NiV2Se6 (C2/m), on the lattice of NiNb2Se6
functional: r²SCAN+rVV10
calculated band gap: 0.00 eV